Au₅NiSb (space group P4/mmm); hybrid DFT (HSE06); elastic stiffness coefficient c33: 141.3 GPa; elastic stiffness coefficient c44: 35.26 GPa; Poisson's ratio (Hill): 0.396; isotropic aggregate VP: 3.186 km s⁻¹
VTaCTe₂ (space group P3m1); HSE06+D3(BJ); elastic stiffness coefficient c33: 132.1 GPa; elastic stiffness coefficient c44: 64.61 GPa; Poisson's ratio (Hill): 0.173
CaInCl3 (space group R3m); DFT (r2SCAN); elastic stiffness coefficient c33: 28.59 GPa; elastic stiffness coefficient c44: 15.25 GPa; Poisson's ratio (Hill): 0.294; isotropic aggregate VP: 3.658 km s⁻¹; polycrystalline shear wave velocity: 1.975 km s⁻¹; Debye characteristic temperature from elastic data: 207.5 K
SrScAg₂Ga₂ (space group P3̄m1); hybrid DFT (HSE06); elastic stiffness coefficient c33: 92.31 GPa; elastic stiffness coefficient c44: 22.68 GPa; Poisson's ratio (Hill): 0.243; isotropic aggregate VP: 4.221 km s⁻¹; polycrystalline shear wave velocity: 2.460 km s⁻¹; Debye characteristic temperature from elastic data: 287.8 K
Ca2Ag8BiSb (space group P-4m2); DFT (PBEsol); elastic stiffness coefficient c33: 107.3 GPa; elastic stiffness coefficient c44: 33.85 GPa; Poisson's ratio (Hill): 0.349; isotropic aggregate VP: 3.703 km s⁻¹; polycrystalline shear wave velocity: 1.782 km s⁻¹; Debye characteristic temperature from elastic data: 218.1 K
Rb₂ZnSnTe₄ (space group I4̄2m), on the lattice of Rb2CdSnTe4; DFT (PBEsol); elastic stiffness coefficient c33: 46.45 GPa; elastic stiffness coefficient c44: 5.64 GPa; Poisson's ratio (Hill): 0.271; isotropic aggregate VP: 2.308 km s⁻¹; polycrystalline shear wave velocity: 1.294 km s⁻¹; Debye characteristic temperature from elastic data: 130.9 K
LaPd₃Ni₂ (space group P6/mmm); DFT (r2SCAN); elastic stiffness coefficient c33: 243.2 GPa; elastic stiffness coefficient c44: 60.49 GPa; Poisson's ratio (Hill): 0.331; isotropic aggregate VP: 4.800 km s⁻¹; polycrystalline shear wave velocity: 2.414 km s⁻¹; Debye characteristic temperature from elastic data: 315.3 K
ZrAgZn (space group P6̄2m); DFT (r2SCAN); elastic stiffness coefficient c33: 153.4 GPa; elastic stiffness coefficient c44: 44.80 GPa; Poisson's ratio (Hill): 0.376; isotropic aggregate VP: 4.439 km s⁻¹; polycrystalline shear wave velocity: 1.977 km s⁻¹; Debye characteristic temperature from elastic data: 252.2 K
C₃Si₃N₈ (space group P6̄); DFT (r2SCAN); elastic stiffness coefficient c33: 601.1 GPa; elastic stiffness coefficient c44: 141.9 GPa; Poisson's ratio (Hill): 0.245; empirical-model Hv: 26.70 GPa; isotropic aggregate VP: 12.48 km s⁻¹; polycrystalline shear wave velocity: 7.251 km s⁻¹
CaSbAsO₆ (space group P312); DFT (r2SCAN); elastic stiffness coefficient c33: 131.9 GPa; elastic stiffness coefficient c44: 51.00 GPa; Poisson's ratio (Hill): 0.275; isotropic aggregate VP: 6.482 km s⁻¹; polycrystalline shear wave velocity: 3.609 km s⁻¹; Debye characteristic temperature from elastic data: 515.8 K
LiSc₄Ru₂ (space group R3̄m); HISS; elastic stiffness coefficient c33: 135.5 GPa; elastic stiffness coefficient c44: 37.47 GPa; Poisson's ratio (Hill): 0.399; isotropic aggregate VP: 5.034 km s⁻¹; polycrystalline shear wave velocity: 2.068 km s⁻¹; Debye characteristic temperature from elastic data: 261.7 K
CaMgZnSi₂ (space group I4̄m2); DFT (r2SCAN); elastic stiffness coefficient c33: 139.0 GPa; elastic stiffness coefficient c44: 38.81 GPa; Poisson's ratio (Hill): 0.255; isotropic aggregate VP: 6.069 km s⁻¹; polycrystalline shear wave velocity: 3.481 km s⁻¹; Debye characteristic temperature from elastic data: 427.8 K
GaAl3P3Bi (space group R3m); DFT-LDA; elastic stiffness coefficient c33: 143.4 GPa; elastic stiffness coefficient c44: 37.25 GPa; Poisson's ratio (Hill): 0.263; isotropic aggregate VP: 5.565 km s⁻¹; polycrystalline shear wave velocity: 3.158 km s⁻¹; Debye characteristic temperature from elastic data: 371.6 K
Mg₂Ir₃Ga (space group R3̄m); hybrid DFT (HSE06); elastic stiffness coefficient c33: 292.4 GPa; elastic stiffness coefficient c44: 59.09 GPa; Poisson's ratio (Hill): 0.362; isotropic aggregate VP: 4.580 km s⁻¹; polycrystalline shear wave velocity: 2.132 km s⁻¹; Debye characteristic temperature from elastic data: 283.4 K
Ta₄AlSn (space group I422); DFT (PBEsol); elastic stiffness coefficient c33: 301.0 GPa; elastic stiffness coefficient c44: 106.9 GPa; Poisson's ratio (Hill): 0.313; isotropic aggregate VP: 4.657 km s⁻¹; polycrystalline shear wave velocity: 2.430 km s⁻¹; Debye characteristic temperature from elastic data: 309.2 K
CaNi₃Si₂ (space group P6/mmm); DFT (PBEsol); elastic stiffness coefficient c33: 310.7 GPa; elastic stiffness coefficient c44: 92.49 GPa; Poisson's ratio (Hill): 0.268; isotropic aggregate VP: 6.669 km s⁻¹; polycrystalline shear wave velocity: 3.754 km s⁻¹; Debye characteristic temperature from elastic data: 520.0 K
Hf₅MoNi₄ (space group P4/mmm); DFT (PBEsol); elastic stiffness coefficient c33: 218.6 GPa; elastic stiffness coefficient c44: 52.74 GPa; Poisson's ratio (Hill): 0.362; isotropic aggregate VP: 4.253 km s⁻¹; polycrystalline shear wave velocity: 1.980 km s⁻¹; Debye characteristic temperature from elastic data: 263.6 K
Sc₄RuPd₂Zn (space group R3̄m); hybrid DFT (HSE06); elastic stiffness coefficient c33: 171.3 GPa; elastic stiffness coefficient c44: 53.78 GPa; Poisson's ratio (Hill): 0.302; isotropic aggregate VP: 5.221 km s⁻¹; polycrystalline shear wave velocity: 2.779 km s⁻¹; Debye characteristic temperature from elastic data: 354.6 K
ordered Ti₀.₈Zr₀.₂Fe (space group P4/mmm), at 6 GPa; DFT (r2SCAN); elastic stiffness coefficient c33: 427.9 GPa; elastic stiffness coefficient c44: 86.37 GPa; Poisson's ratio (Hill): 0.287; isotropic aggregate VP: 7.098 km s⁻¹; polycrystalline shear wave velocity: 3.881 km s⁻¹; Debye characteristic temperature from elastic data: 549.6 K
NbRhAl₅ (space group P4/mmm); DFT (r2SCAN); elastic stiffness coefficient c33: 257.6 GPa; elastic stiffness coefficient c44: 81.65 GPa; Poisson's ratio (Hill): 0.268; isotropic aggregate VP: 6.965 km s⁻¹; polycrystalline shear wave velocity: 3.920 km s⁻¹; Debye characteristic temperature from elastic data: 514.8 K
Zr₂GeC MAX phase; hybrid DFT (HSE06); elastic stiffness coefficient c33: 277.5 GPa; elastic stiffness coefficient c44: 109.5 GPa; Poisson's ratio (Hill): 0.230; isotropic aggregate VP: 6.536 km s⁻¹; polycrystalline shear wave velocity: 3.869 km s⁻¹; Debye characteristic temperature from elastic data: 502.5 K
YSc₂S₃ (space group P3̄m1); DFT (PBEsol); elastic stiffness coefficient c33: 147.7 GPa; elastic stiffness coefficient c44: 90.95 GPa; Poisson's ratio (Hill): 0.278; isotropic aggregate VP: 6.585 km s⁻¹; polycrystalline shear wave velocity: 3.649 km s⁻¹; Debye characteristic temperature from elastic data: 460.4 K
W₄Ag (space group I4/m); DFT (r2SCAN); elastic stiffness coefficient c33: 383.7 GPa; elastic stiffness coefficient c44: 106.2 GPa; Poisson's ratio (Hill): 0.359; isotropic aggregate VP: 4.630 km s⁻¹; polycrystalline shear wave velocity: 2.171 km s⁻¹; Debye characteristic temperature from elastic data: 287.7 K
LuPo (lutetium polonide) (space group P6₃/mmc); DFT (PBEsol); elastic stiffness coefficient c33: 94.57 GPa; elastic stiffness coefficient c44: 32.56 GPa; Poisson's ratio (Hill): 0.298; isotropic aggregate VP: 2.924 km s⁻¹; polycrystalline shear wave velocity: 1.570 km s⁻¹; Debye characteristic temperature from elastic data: 169.4 K